Calculated properties

Pd4Si in Cmmm
functional: LAK
density of states within about 0.4 eV of the Fermi level: 0.394 states/eV per atom

BaGeHg in No. 194
functional: GGA-PBEsol
energy of formation: -0.57 eV per atom